Calculated properties

At the rev-vdW-DF2 level, the MoOCl4* + SiI3* → MoOCl3* + SiClI3* step on the (112) surface of tetragonal MoSi2 with Si termination (remark: the surface itself rearranges; a much lower path may exist) shows a Mo-Cl separation at the saddle point for the dissociating bond of 2.49 angstrom, a TS Cl···Si distance (bond formation) of 2.36 angstrom, a ν_imag of the transition state (magnitude, slab frozen) of 44 cm-1, a Bader charge on the adsorbate in the transition state (net) of -1.87 e and a zero-point energy contribution to the forward activation barrier of -0.02 eV.
At the scalar-relativistic ωB97M-V level, the isolated neutral Si–Os diatomic system (lowest electronic state found, relative to the separated-atom limit) (remark: not checked against measurements; lacks spin-orbit coupling, which matters here) shows an interaction energy at a separation of 1.5 Å of 8.294 eV, an interaction energy at a separation of 1.6 Å of 3.302 eV, an interaction energy at a separation of 1.8 Å of -1.803 eV and an interaction energy at a separation of 2 Å of -3.888 eV.
According to HSE06, Cr on W's site in 2H-WS2 (P63/mmc) (remark: less sure for a partly filled d or f shell; this method missed its lab check) has a transition level ε(0/-) measured from the VBM of 0.90 eV and a transition level ε(0/-) measured down from the CBM of 0.69 eV.
According to HSE06 on r2SCAN geometries, an O atom (bonded to 1 In and 2 Ga at 1.82 to 2.20 Å) in amorphous In-Ga oxide (In:Ga = 1:5) (defect-free, quenched sample 1) (remark: such values missed their lab check; a learned potential made the glass) has a ¹⁷O quadrupolar coupling constant C_Q of 4.15 MHz.
According to HSE06 on r2SCAN geometries, a Zn atom (bonded to 4 O at 1.92 to 2.23 Å) in amorphous gallium-zinc oxide (2:1 Ga:Zn) (quenched sample no. 1, free of defects) (remark: such values missed their lab check; a learned potential made the glass) has a ⁶⁷Zn NQCC (C_Q) of 28.7 MHz.
At the PBEsol level, Co segregated to the (21-31) twin boundary of hcp Ru (area per solute atom of 0.93 nm²) (remark: only its sign in r2SCAN was checked against measurements) shows a change in Griffith work of interfacial separation per solute atom (Rice-Wang, negative if embrittling), solute at the energetically preferred site on either fracture surface of -0.02 eV.
According to scalar-relativistic r2SCAN, the isolated neutral H–Pd diatomic system (lowest electronic state found, relative to the separated-atom limit) (remark: not checked against measurements) has an interaction energy at a separation of 0.05 Å of 8670.7 eV, an interaction energy at a separation of 0.07 Å of 5417.5 eV, an interaction energy at a separation of 0.1 Å of 3155.7 eV, an interaction energy at a separation of 0.125 Å of 2180.4 eV, an interaction energy at a separation of 0.15 Å of 1581.0 eV and an interaction energy at a separation of 0.2 Å of 927.8 eV.
At the rev-vdW-DF2 level, Ni(CH3CH(CH3)NC(CH3)NC(CH3)CH3) adsorbed on Ni-terminated δ-Ni2Si(100) (axes b < a < c) (remark: this method missed its lab check) shows a formation energy ΔE_f with respect to solid nickel and gaseous CH4, NH3 and H2 of 5.36 eV.
At the HISS level, an O vacancy near the interface of amorphous Al2O3 on amorphous InGaZn4O7 (0.7 Å into the amorphous Al2O3 from interface 1) (remark: one site in one model; one charge is only metastable; includes a wider rearrangement of the stack; a lower structure may be missing; the same calculation in HSE06 missed its lab check) shows an E(+2/+1) − E_V, with E_V of amorphous InGaZn4O7 of 4.59 eV and an E(+2/0) − E_V, with E_V of amorphous InGaZn4O7 of 3.84 eV.
According to LAK on r2SCAN geometries, an In atom (bonded to 5 O; 3.85 Å from the defect) at interstitial H (charge +1; as a hydroxyl; nearest metals Ga at 2.3 Å, In at 2.7 Å, In at 2.8 Å, Ga at 2.8 Å and In at 3.0 Å) in amorphous InGaZnO4 (remark: such values missed their lab check, which had only other elements; a learned potential made the glass) has a ¹¹⁵In NMR quadrupolar coupling parameter C_Q of 330 MHz.
According to transition-state theory on rev-vdW-DF2//r2SCAN+rVV10, the reaction HfCp(NMe2)3 → C11H22HfN3* + H* (by C-H scission; HfCp(NMe2)3 = (cyclopentadienyl)tris(dimethylamido)hafnium) at a full inhibitor layer of 1-octanethiol (bound by OctSH → C8H17S* + ½ H2; 6.1 per nm²) on bare Cu(111) surface (10 Pa gas pressure, 1.48 nm² cell) (remark: not checked against measurements; a structure isn't fully relaxed; a surface atom is drawn up, over an unknown barrier; from a constrained structure, not a true saddle; its electronic state is in doubt; with estimated vibrations) has a common logarithm of the forward reaction rate coefficient (per second, from the adsorbed state) at 250 °C of -30.1.
According to ωB97M-V/C-PCM//B3LYP-D4, the reaction of HF with Si(OSiH3)(OH)2–OSiH3 (model compound for SiO2) that cleaves the Si–O linkage in aqueous solution (no further explicit waters, etchant at 1 mol/L, associative path) (remark: this method missed its lab check) has a free energy of the pre-reaction complex with respect to the isolated reactants at 25 °C of 9.6 kJ/mol, a G(TS1) − G(separated reactants) for Si–F bond formation with H transfer at 25 °C of 104.7 kJ/mol, a ΔG_IM relative to the sum of the isolated reactants (adduct intermediate, T = 25 °C) of 13.6 kJ/mol, a Gibbs free energy of TS2 (Si–O bond cleavage with H transfer) relative to the separated reactants at 25 °C of 99.3 kJ/mol and a ΔG of the product complex vs. separated reactants (25 °C) of -0.9 kJ/mol.
At the ωB97M-V//ωB97X-D3(BJ) level, the gas-phase dissociative ionization e⁻ + SH(OEt) → S(OEt)⁺ + H + 2 e⁻ (remark: not checked against measurements) shows a thermochemical threshold E_th(0 K) of 11.91 eV.
According to ωB97M-V/C-PCM//B3LYP-D4 with no outer waters, the aqueous equilibrium [Au(H2O)2]⁺ + C2H2N3⁻ ⇌ [Au(C2H3N3)(OH)] + H2O (ligand, in any protonation state: 1,2,4-triazole) (remark: the same calculation in ωB97M-V/SMD missed its lab check) has a lg K for complex formation at 25 °C of 23.3.
According to r2SCAN+rVV10, the reaction Hf* + 4 F* + 4 Ga(NMe2)3(g) → Hf vacancy + Hf(NMe2)4(g) + 4 GaF(NMe2)2(g) at a top Hf atom (originally bonded to 5 F and 1 O) on amorphous HfO2 (6.7 F nm⁻²) (cell area 1.19 nm²) (remark: this method missed its lab check on which materials etch; one patch of a glass that a learned potential made; the surface is metastable, as it has a lower form) has an overall reaction energy per removed atom of 6.15 eV.
At the transition-state theory with Eckart tunneling on ωB97M-V//ωB97X-D3(BJ) level, the gas-phase abstraction Rh(acac)(cod) + H → Rh(CH3C(O)CHC(CH2)O)(cod) + H2 (acac: acetylacetonate, cod: 1,5-cyclooctadiene) (remark: not checked against measurements) shows a log10 rate constant (cm3 molecule-1 s-1, 100 °C, high-P limit) of -14.8, a log10 rate constant (cm3 molecule-1 s-1, 200 °C, high-P limit) of -14.0, a log10 rate constant (cm3 molecule-1 s-1, 300 °C, high-P limit) of -13.4 and a log10 rate constant (cm3 molecule-1 s-1, 400 °C, high-P limit) of -13.0.
According to r2SCAN+rVV10, the reaction N-H* + GaMe3 → N-GaMe2* + CH4 (first ligand exchange) on GaN(10-10) passivated with NH2 on Ga and H on N, one on each top-layer atom (surface supercell of 0.99 nm²) has a zero-point energy correction to the activation energy from the adsorbed state of -0.14 eV, a zero-point energy correction to the transition-state energy relative to the separated reactants of -0.07 eV, a ΔE_ZPE of adsorption, prior to reaction of 0.07 eV and a zero-point energy correction to the reaction energy from the separated reactants to the separated products of -0.01 eV.
According to transition-state theory on r2SCAN+rVV10, a full inhibitor layer of aniline (bound by aniline → aniline*) on amorphous Al2O3 with a surface F density of 7.2 nm⁻² (1.11 nm² surface unit cell, packing density 0.9 molecules/nm²) (remark: this method missed its lab check on layers' densities and losses; one more molecule would fit; one patch of a glass that a learned potential made; the slab has a lower form) has a base-10 logarithm of the rate constant for desorption of the intact molecule in s⁻¹ at 150 °C of -4.0, a base-10 logarithm of the rate constant for desorption of the intact molecule in s⁻¹ at 250 °C of 0.3, a base-10 logarithm of the rate constant for desorption of the intact molecule in s⁻¹ at 350 °C of 3.1 and a base-10 logarithm of the rate constant for desorption of the intact molecule in s⁻¹ at 450 °C of 5.2.
At the r2SCAN-D4//ωB97X-D3(BJ) (ωB97X-V for some structures) level, the gas-phase reaction MoOF4 + Si(OH)2(OSiH3)2 → MoO(OSi(OH)(OSiH3)2)F3 + HF (second reactant: a molecular model of a geminal silanol; surface modeled: silica) (remark: not checked against measurements) shows an enthalpy barrier at 298 K with respect to the free reactants on the singlet potential energy surface of -1.1 kJ/mol.
At the RPBE//rev-vdW-DF2 level, the reaction CHNH* → CNH* + H* on Mo(111) (remark: not checked against measurements) shows a ΔE_rxn (species adsorbed separately) of -0.43 eV.
At the r²SCAN level, the H-C pair (H_i–C_O) in α-quartz silica (charge +1, C1 symmetry, atom: the defect's H, with 1 C as neighbours) shows a highest local vibrational mode (LVM) frequency with only this atom allowed to move of 3000 cm-1, an Einstein-oscillator wavenumber ν̃_E for one atom vibrating along its second-stiffest axis in an otherwise rigid lattice of 973 cm-1 and a single-atom vibrational frequency in the softest direction with all other atoms frozen of 619 cm-1.
According to r²SCAN, the 14 non-hydroxyl O atoms (those within 4 Å of the defect) at interstitial H (charge +1; as a hydroxyl; nearest metals Zn at 2.3 Å, In at 2.6 Å, In at 2.7 Å, In at 2.8 Å and In at 2.9 Å) in amorphous In-Ga-Zn-O (In:Ga:Zn = 5:1:3) (remark: not checked against measurements; a learned potential made the glass; without the cell's charged background, about 0.2 eV higher per unit of positive charge) has a mean O 1s ΔBE (initial state, same atoms, defective minus defect-free) of 0.05 eV.
According to r²SCAN, a near-interface O vacancy with both H and F added, for a-Al2O3 on a-InGaZnO4 (a-InGaZnO4 side of interface 1, d = 1.5 Å) (remark: one site in one model; a nearby site is lower; a lower state of another sort isn't counted; a lower structure may be missing; not checked against measurements) has a ΔE_pass vs. gas-phase H2 and F2 molecules, negative if exothermic, E_F at the mid-gap of a-InGaZnO4 of -5.46 eV and a passivation reaction energy (negative if exothermic) from HF (Fermi level at mid-gap of amorphous InGaZnO4) of -2.64 eV.
At the r²SCAN level, a freestanding [111]-oriented nanowire, 0.96 nm in diameter, of intermetallic IrAl (Pm-3m, cubic) (28 atoms per unit cell, composition Al14Ir14) (remark: magnetic here, unlike the bulk, perhaps spuriously; functionals differ widely on its moments; another spin state competes) shows a max. site magnetic moment of 0.12 μB, a min. on-site moment μ_min (negative if antiparallel to μ_max) of 0.00 μB and a summed site magnetic moments Σm_i per 28-atom cell of 0.82 μB.
According to LC-ωPBE-D3(BJ)/SMD//B3LYP-D4, the wet-etch step in which aqueous F⁻ breaks the Ge-Si bond of the SiGe cluster model GeH2(OH)-SiH3 (3 extra explicit H2O, [etchant] = 1 M, associative pathway) (remark: this method missed its lab check; no saddle was found, so a constrained structure stands in for it; in ωB97M-V/SMD it lies below a neighboring minimum, so is no barrier from that side) has a Gibbs energy of the third activated complex (Ge-O bond forming) minus the summed Gibbs energies of the individual reactants at 25 °C of 147.9 kJ/mol.
According to DD-RSH-CAM, La on the Sc site in ordered Sc0.125Al0.875N (Cm, monoclinic) (atomically ordered alloy) has a ZPL energy for electron capture by the +1 charge state of 4.49 eV, an E_rel (e⁻ capture at q = +1) of 0.83 eV, an average phonon energy ⟨ħω⟩ for electron trapping at a defect of charge +1 of 71 meV, a lower limit of the Huang-Rhys parameter for electron capture at q = +1 of 11.6, a classical barrier for nonradiative electron capture in the +1 charge state of 4.05 eV and a peak emission energy E_em for electron capture at charge +1 (if radiative) of 3.66 eV.
At the rev-vdW-DF2//r2SCAN+rVV10 level, the reaction H(g) + SiH2Cl* → SiH2* + HCl(g) (abstraction by a radical) at a surface C atom at a step's edge on otherwise H-covered 4H-SiC(0001) with bilayer steps (a neighbouring C bears H, 2.62 nm² cell) (remark: not checked against measurements) shows an adsorption energy before reaction, E(adsorbed) − E(separated) of -0.12 eV.
According to PBE0-D3(BJ), the gas-phase reaction PCl3 + NH3 → PCl2(NH2) + HCl (remark: not checked against measurements) has an enthalpy change of the reaction at 298 K of -0.2 kJ/mol and an entropy of reaction at 298 K and 1 bar of 9 J/(mol K).
According to r2SCAN+rVV10, a full inhibitor layer of bis(dimethylamino)dimethylsilane (bound by SiMe2(NMe2)2 → SiC4H12N* + C2H6N*) on bare W(110) surface (1.48 nm² surface unit cell, packing density 1.3 molecules/nm²) has a maximum gap diameter in the layer after loss of its most weakly bound molecule of 6.2 angstrom, a surface coverage θ from the molecules' van der Waals radii of 0.83, a diameter of the largest gap in the layer of 2.0 angstrom and an average elevation of the molecules' outermost atoms above the surface of 4.6 angstrom.
At the r2SCAN on r2SCAN+rVV10 geometries level, the reaction Si-O + H2 → Si-H + H-O of one molecule with one Si-O bond in amorphous SiO2 network averaging 1/6 OH group per Si atom (model stoichiometry Si36O75H6) (for one representative 1.62 Å Si–O bond, attacked Si coordinated by 4 O, leaving O by 2 Si, Si–O–Si angle 131°) (remark: the same calculation in r2SCAN+rVV10 missed its lab check on reaction energies; the glass is a bond-switching model) shows a net reaction energy E_rxn (reference: molecule in vacuum and empty glass matrix, negative values favorable) of 1.49 eV.
According to PBEsol ΔSCF on r2SCAN+rVV10 geometries, a C atom (in CO; bonded to O, and to Ni of the surface) of reacted Mo(CO)6 (split into C5MoO5 (on Al and Ni) and CO (on Ni)) on clean NiAl(110) surface (adsorbate coverage of 1.08 per nm²) (remark: its lab check passed, but had no case like this; other products may be lower) has a C 1s core-level binding energy (CLBE, Fermi-level reference, aligned to one measured peak) of 286.19 eV.
According to r2SCAN on HSE06 geometries, Ga on the Ti site in rutile (titanium dioxide) (charge 0, spin 1/2, about C1 symmetry, nucleus: Ti with 6 O at 1.81 to 2.14 Å, 2.14 Å from the atom with the most spin) (remark: in a test radical the isotropic part was over 25% off the all-electron value) has a ⁴⁷Ti isotropic hyperfine coupling constant of 3.78 MHz and an A_dip(⁴⁷Ti) (A∥ = A_iso + 2A_dip) of -0.21 MHz.